the aqueous cleavage of the Al-N bond of Al(NH2)2(NH3)-NHAl(NH2)2(NH3) (a cluster model of AlN) by HCl, 3 further explicit waters, etchant at 1 mol/L, its parts already together, direct path with no adduct by ωB97M-V/SMD//B3LYP-D4 (remark: this method missed its lab check; the metal has fewer neighbors than in many solids, so may react far more easily than its film; the metal may hold too few waters; ωB97M-V's barriers on metals are below measured ones; forms with a further bridge, which can be much lower, were left out) → contribution of the gas-phase electronic energy to Δ‡G at T = 25 °C 122.2 kJ mol⁻¹, continuum solvation contribution to ΔG‡ at 25 °C -9.1 kJ mol⁻¹, zero-point vibrational energy (ZPVE) contribution to the Gibbs energy of activation at 25 °C -9.5 kJ mol⁻¹, thermal enthalpy correction to ΔG‡ (excluding ZPE) at 25 °C 1.3 kJ mol⁻¹, activation entropy term −TΔS‡ at 25 °C -3.8 kJ mol⁻¹
(0001) surface of β-Si3N4 terminated by NH2 (6.0 nm⁻²) and NH (6.0 nm⁻²), etch step (*N)SiF3 + H(g) → *N• + SiHF3(g) (H• breaking the last Si-N back bond, from the Si side; once the site has reacted with 2 HF), in-plane cell area of 1.50 nm² by HSE06-D3(BJ)//r2SCAN+rVV10 with a ωB97M-V cluster correction (remark: r2SCAN+rVV10 missed its lab check on barriers; a lower path may exist; any barrier to the etchant's arrival is left out; semilocal DFT tends to lower or remove radicals' barriers; the saddle covers only a later part of the step) → intrinsic activation barrier (referenced to the adsorbed reactants) 0.90 eV, transition-state energy minus the sum of the isolated reactant energies 0.94 eV, overall Ea (max. rise from any state to a later one, incl. desorption) 0.94 eV
CH3NH* → CH2NH* + H* on Al/Cu-terminated θ-CuAl2(101) by r2SCAN+rVV10//rev-vdW-DF2 (remark: not checked against measurements) → ΔE_rxn (species adsorbed separately) 0.52 eV
amorphous AlF3, top Al atom (originally bonded to 5 F) carrying 2 CO, 1.39 nm² cell by r2SCAN+rVV10 (remark: a state may be metastable; one site of one small amorphous model) → Bader charge on Al 2.63 e, overall QTAIM (Bader) charge of the ligands 0.06 e, Δz(Al), outward positive -0.13 Å, minimum Al-surface bond length 1.75 Å, residual coordination number of the Al atom to the surface 4
hydroxylated hexagonal La2O3(0001), with 10.0 OH per nm², surface O atom (bonded to O and 3 La; 2.6 Å below the adsorbate-free surface's top heavy atom) beside reacted Cl2 (split into 2 × Cl (on La)), coverage 0.83 per nm² by r2SCAN ΔSCF on r2SCAN+rVV10 geometries (remark: its lab check passed, but had no case like this; one of several forms of this termination; the surface is metastable, as it has a lower form; the substrate's O line converged slowly; other products may be lower) → O 1s core-level shift excluding final-state screening, relative to the same line of the substrate 2.36 eV
initially bare MgO(100), then modified (O replaced by 2 F: 2.8 per nm²), recoil ejection of Mg from the surface, kick along the outward normal to the Mg atom, which has 4 Mg-F bonds to the surface and is outermost, 1.41 nm² cell at 0 K by r2SCAN → mean Mg–F anchoring bond length, pre-kick 1.96 Å, QTAIM charge of the kicked Mg atom prior to the kick 1.74 e, avg. Bader charge (bonded F neighbors, pre-kick) -0.87 e
antiparallel-stacked CdCl2 bilayer (interlayer sliding, AbC AcB → AbC BaC), registry given bottom first, anions in caps by optB86b-vdW (remark: the same calculation in r2SCAN+rVV10 missed its lab check) → shear soliton width (Frenkel-Kontorova model) 2.68 nm
amorphous LaAlO3, one H2 molecule, at one cell's bottleneck, centred 1.73 Å from the nearest atom of the undisturbed glass, closest contact H to O 1.53 Å by transition-state theory on r2SCAN+rVV10 (remark: not checked against measurements; a learned potential made the glass; bonds of the glass change; for the intact gas, which may also react with the glass; the gas reacts beyond the saddle; uncertain by an order of magnitude or more; a real film may be far more permeable) → log₁₀[P/(mol m⁻¹ s⁻¹ Pa⁻¹)] (that cell, dilute gas, 25 °C) -38.3, log₁₀[P/(mol m⁻¹ s⁻¹ Pa⁻¹)] (that cell, dilute gas, 200 °C) -29.2, log₁₀[P/(mol m⁻¹ s⁻¹ Pa⁻¹)] (that cell, dilute gas, 400 °C) -24.7
zincblende indium monophosphide in No. 216, P_i, charge -1, C2 symmetry, local vibrational mode: the 3rd highest of 4 found about its light atoms, in a phonon gap by PBEsol at r2SCAN's lattice (remark: its lab check passed, but had no case like this; may depend on the cell's size and k-points) → harmonic wavenumber 256 1/cm
α-cristobalite SiO2(101) with 4.9 single silanols per nm², gain peak (mostly the scissor of CH2 bonded to C and O) in the infrared difference spectrum (after less before, reacting groups only, field normal to the surface, 20 cm-1 line width) of the step O-H* + Hf(OEt)4 → O-Hf(OEt)3* + EtOH, 1.6 nm² cell by r2SCAN+rVV10 (remark: not checked against measurements; the product may have lower forms) → gain in integrated IR intensity per cell, taken as that of one line of matching height 2.4 km/mol
the gas-phase protolysis WOFI3 + HI → WOI4 + HF by transition-state theory with Eckart tunneling on ωB97M-V//ωB97X-D3(BJ) (remark: this method missed its lab check on rates) → decadic logarithm of the fraction of reactive collisions in the infinite-pressure limit at 100 °C -12.9, decadic logarithm of the fraction of reactive collisions in the infinite-pressure limit at 200 °C -11.3, decadic logarithm of the fraction of reactive collisions in the infinite-pressure limit at 300 °C -10.1, decadic logarithm of the fraction of reactive collisions in the infinite-pressure limit at 400 °C -9.3
alpha-aluminium oxide in No. 167, Si_Al–Zn_Al center, charge-state-specific ground-state geometry by r2SCAN (remark: not checked against measurements) → algebraically smallest eigenvalue of Pij, the elastic dipole tensor, in the 0 charge state (positive if the crystal expands) 2.6 eV, median of the three elastic dipole tensor eigenvalues for the defect with charge 0 (positive when the crystal tends to expand) 3.1 eV, maximum eigenvalue of the elastic dipole tensor Pij for q = 0 (positive = expansive) 3.1 eV
Hf0.5Zr0.5O2 in the polar orthorhombic Pca2_1 phase, lattice-matched to the polar phase's (101) plane under 0% biaxial strain, own minimum-energy orientation, cation disorder from a single Hf16Zr16O64 SQS by r2SCAN (remark: not checked against measurements) → energy difference from the polar Pca2_1 film, E − E_film(Pca2_1) 0.0 meV per formula unit
the gas-phase protolysis WF5I + HI → WF4I2 + HF by ωB97X-D3(BJ) → reacting W-F bond length in reactant 1 1.84 Å, W–F Mayer bond order in the first reactant (reacting bond) 1.09, q_Hirshfeld(W) in the first reactant 0.85 e, R_H–I (reacting bond in reactant 2) 1.61 Å, BO_Mayer(H–I) of the reacting bond in reactant 2 0.99
a-GaZnO (Ga:Zn = 5:1), O atom (neighbours Ga at 1.91 Å (which has 4 O), Ga at 1.93 Å (4 O), Ga at 2.00 Å (4 O); 2.1 Å from the defect) at an O vacancy (charge +2; the missing O was bonded to 3 Ga; nearest metals Ga at 1.9 Å, Ga at 2.8 Å, Ga at 2.9 Å, Ga at 3.1 Å and Ga at 3.6 Å) by r2SCAN (remark: not checked against measurements; a learned potential made the glass; includes a lasting rearrangement of the glass; without the cell's charged background, about 0.2 eV higher per unit of positive charge; with the core hole its sign may differ) → O 1s binding energy shift without final-state effects, relative to the O average in the defect-free film 1.11 eV, initial-state ΔBE(O 1s) vs. the same atom without the defect 2.08 eV
amorphous In-Ga-Zn oxide (In:Ga:Zn = 1:3:6), Zn atom (bonded to 4 O; 2.62 Å from the defect) at an O vacancy holding one H (charge +1; as H on metal; the missing O was bonded to 1 Ga and 3 Zn; nearest metals Zn at 1.8 Å, Zn at 1.8 Å, Zn at 2.7 Å, Zn at 2.9 Å and Ga at 2.9 Å) by LAK on r2SCAN geometries (remark: such values missed their lab check; a learned potential made the glass; includes a lasting rearrangement of the glass) → C_Q(⁶⁷Zn) 28.5 MHz
non-crystalline InGaZnO4 formed by cooling at 3 kelvin per picosecond, Zn atom (neighbours O at 1.97, 1.99 and 2.02 Å; H at 1.66 Å; nearest metal Zn at 3.02 Å; 1.66 Å from the defect) at an O vacancy holding one H (charge -1; as H on metal; the missing O was bonded to 2 In and 2 Zn; nearest metals In at 1.7 Å, Zn at 1.9 Å, In at 2.1 Å, Zn at 2.4 Å and Ga at 3.4 Å) by r2SCAN (remark: such values missed their lab check; a learned potential made the glass; it may ionize in a larger cell; metals trap two of the electrons, and in HSE06 such forms are almost never as stable as charge +1) → C_Q(⁶⁷Zn) 14.1 MHz, η (EFG) 0.27
a-InZnO (In:Zn = 2:1), O atom (bonded to 3 In and 1 Zn; 3.48 Å from the defect) at interstitial H (charge -1; as a hydroxyl; nearest metals Zn at 2.4 Å, Zn at 2.6 Å, In at 2.7 Å, In at 2.8 Å and In at 2.8 Å) by r2SCAN (remark: such values missed their lab check; a learned potential made the glass; it may ionize in a larger cell; metals trap two of the electrons, and in HSE06 such forms are almost never as stable as charge +1) → oxygen-17 quadrupolar coupling C_Q -1.38 MHz, η (EFG) 0.58
V_O–N complex near the o-HfO2(100)/a-SiO2 interface, depth into orthorhombic HfO2 from interface 1: 0.3 Å by HISS (remark: one site in one model; the defect moves or rebonds away from this site; includes a wider rearrangement of the stack; not checked against measurements) → reaction energy of passivation, atoms exchanged with N2 molecules (negative if exothermic), EF at gap center of orthorhombic HfO2 0.89 eV, passivation reaction energy (negative if exothermic) from NH3, releasing 3/2 H2 (Fermi level at mid-gap of orthorhombic HfO2) 2.11 eV
gaseous SnMe(OH)2, name: dihydroxo(methyl)tin by binary-encounter-Bethe (BEB) theory on G0W0 levels//ωB97X-D3(BJ) (remark: not checked against measurements) → electron energy at the peak of the ionisation cross section 76 eV
hydrolytic scission of the Si–N linkage of Si(OSiH3)(NH2)2-NHSiH3, a molecular model of silicon oxynitride, facilitated by H3PO4 in aqueous medium, associative pathway, 3 additional explicit waters, etchant concentration 1 mol/L by LC-ωPBE-D3(BJ)/SMD//B3LYP-D4 (remark: this method missed its lab check; the change with temperature is unreliable; probably overstates the barrier, as another protonated group would leave first; another of the molecules may react from a side branch more easily; ωB97M-V's Si-N barriers are far below those from measured etch rates) → lg(k/s⁻¹) per bond from Eyring theory at 80 °C and c(etchant) = 1 mol/L 3.0, lg(k/s⁻¹) per bond from Eyring theory at 160 °C and c(etchant) = 1 mol/L 4.7
In2O3 in the amorphous phase, In atom (bonded to 6 O at 2.14 to 2.29 Å), pristine, quenched model 6 by r2SCAN with semicore states (remark: such values missed their lab check, which had only other elements; a learned potential made the glass) → ¹¹⁵In quadrupolar coupling constant C_Q 141 MHz
antipolar orthorhombic (Pbca) Hf0.5Zr0.5O2 with Ho on 6.25% of the cation sites and compensating vacancies on 1.56% of the O sites, stress-free, one quasi-random Hf15Zr15Ho2O63 cell by HSE06 on r2SCAN+rVV10 geometries (remark: not checked against measurements; 4f levels left out) → E_HOMO − E_HOMO(polar Pca2_1 phase), anion-aligned -0.09 eV, CBM position referenced to the CBM of the polar Pca21 phase, using anion alignment 0.04 eV
platinum in No. 225, under uniaxial tension along [111], all other stress components relaxed by r2SCAN (remark: a lower, probably false magnetic state was set aside) → length of the most stretched Pt–Pt bond at 0% tensile strain 2.786 Å, length of the most stretched Pt–Pt bond at 1% tensile strain 2.801 Å, length of the most stretched Pt–Pt bond at 2.5% tensile strain 2.824 Å
a-InZnO (In:Zn = 1:2), O atom (bonded to 1 In and 3 Zn at 1.93 to 2.47 Å), pristine, quenched model 4 by LAK on r2SCAN geometries (remark: such values missed their lab check; a learned potential made the glass) → oxygen-17 quadrupolar coupling C_Q -1.67 MHz
Al2SbAs in No. 115, H_Sb, alloy with ordered site occupancies by HSE06 → shortest H–Al separation, defect charge +2 1.89 Å, H dopant offset from the lattice site at q = +2 1.22 Å, shortest H–Al separation, defect charge 0 1.86 Å, H dopant offset from the lattice site at q = 0 1.41 Å
baddeleyite (zirconium oxide), C_O–Ti_Zr center, charge +1, spin 1/2, on the O site with 3 Zr at a mean 2.09 Å, about C1 symmetry, nucleus: Zr with 7 O at 2.03 to 2.38 Å, 3.16 Å from the atom with the most spin by HSE06 (remark: hardly checked against measurements for such a metal; this charge is never the stable one; the isotropic part is numerically unsure by about 3 MHz; the isotropic part lacks core polarization) → zirconium-91 principal hyperfine coupling (smallest in magnitude) -7.58 MHz, zirconium-91 principal hyperfine coupling (intermediate in magnitude) -8.68 MHz, A(⁹¹Zr) principal value (largest in magnitude) -15.4 MHz
CuGaP2S6 monolayer with the CuInP2S6 prototype structure, coherent reversal path at constant lattice by HSE06 on r2SCAN+rVV10 geometries (remark: not checked against measurements; not at this method's own saddle) → barrier to ferroelectric switching 210.92 meV per 10-atom cell
bare Al(111), C atom (bonded to 3 H and C; one of 2 alike) of intact adsorbed acetylacetone (enol), coverage 0.91 per nm² by PBEsol ΔSCF on r2SCAN+rVV10 geometries (remark: not checked against measurements; the hole is probably overscreened in this small cell) → core-level C 1s binding-energy shift (relative to C bonded to 3 H and C in gaseous Hacac, a mean over 2 such atoms, after adding the adsorbate-free surface's work function) -1.69 eV
originally bare ZrN(100) in which 2.4 N per nm² were replaced by 3 F apiece, cell area 0.84 nm² by RPBE//r2SCAN+rVV10 → Φ 4.66 eV, change in surface work function compared with the surface before modification 2.53 eV
(01-12) surface of InF3, reaction In* + 3 F* + 2 PEt3(g) → In vacancy + InF3(PEt3)2(g) at a top In atom (originally bonded to 6 F), cell area 1.17 nm² by RPBE//r2SCAN+rVV10 (remark: not checked against measurements) → overall energy of reaction per atom etched 1.41 eV
amorphous In-Ga-Zn oxide (In:Ga:Zn = 5:1:6), Zn atom (bonded to 4 O; to 5 O without the defect; 2.59 Å from the defect) at an O vacancy with one H 2.6 Å away (charge -1; as H on metal; the missing O was bonded to 2 In and 2 Zn; the metals nearest to the vacant site are In at 1.6 Å, In at 1.9 Å, Zn at 2.6 Å, Zn at 2.7 Å and Zn at 2.9 Å) by HSE06 on r2SCAN geometries (remark: such values missed their lab check; a learned potential made the glass; it may ionize in a larger cell; metals trap two of the electrons, and in HSE06 such forms are almost never as stable as charge +1) → C_Q(⁶⁷Zn) 31.9 MHz